DFT results

crystal  space group  case  theory  remark  result
tetragonal Ca5 Sr1 Zn4  #123  -  DFT-r2SCAN  -  theoretical electronic band gap 0.00 eV
Bi2Sb4Se3Te6  Cm  sheet, 2 layers  PBEsol+D3(BJ)  -  electron band mass 0.09 m_e
YAlO3  -  (010) film, about 11 Å thick (on the ordered crystal's own axes)  DFT-r2SCAN  -  E_vac − E_VBM 6.37 eV
M-YTaO4  C2/c  Br substituting for O (3-fold site), 1 in 16  DFT-HSE06  doubtful: differences from other cells or methods may come from unequal k-meshes, smearings or other settings  largest local spin magnetic moment μ_spin 0.296 μB
rhombohedral Ga1 Ru4 Zr3  #166  neutral vacant zirconium site (VZr) (14-fold site), 32-atom cell, from the pure elements  DFT-HSE06  doubtful: it includes the strain energy of another functional's geometry  energy of formation 5.90 eV
tetragonal C1 Ga1 Ti3  #127  -  DFT-r2SCAN  -  DOS within ~0.2 eV of E_F 0.568 states/eV per atom
triclinic Ba1 La1 Nb1 O6 Zn1  #1  sulfur on the oxygen site (SO) (site 3 of 6), 1 in 24  DFT-HSE06  -  theoretical maximum gap around the Fermi energy 4.421 eV; theoretical energy gap between occupied and unoccupied states 4.421 eV
rhombohedral Ca1 In2 O6 Sn1  #146  neutral vacant indium site (VIn) (site 1 of 2), 30-atom cell, from the pure elements  DFT (LDA)  doubtful: it includes the strain energy of another functional's geometry  energy of formation 9.16 eV
monoclinic C4 Ta2 Ti3  #12  -  r²SCAN+SOC  -  DOS within ~0.4 eV of E_F 0.309 states/eV per atom
tetragonal Hg1 K2 Se4 Sn1  #121  neutral vacant potassium site (VK), 32-atom cell, from the pure elements  DFT-HSE06  doubtful: it includes the strain energy of another functional's geometry  energy of formation 3.55 eV
orthorhombic Au3 Ca4 Zn1  #25  -  DFT-r2SCAN  -  cell parameter a 4.066 Å; b-axis lattice constant 4.480 Å; lattice constant c 11.17 Å; calculated density 6.665 g/cm3; average nearest-neighbor distance 2.931 Å; mean interatomic distance between gold and its 2 nearest neighbouring atoms 2.820 Å
trigonal As4 Ga3 In1  #156  neutral vacant gallium site (VGa) (site 2 of 3), 32-atom cell  DFT-r2SCAN  -  average outward displacement of the defect's nearest neighbors -0.124 Å; largest displacement magnitude among host-lattice atoms 0.222 Å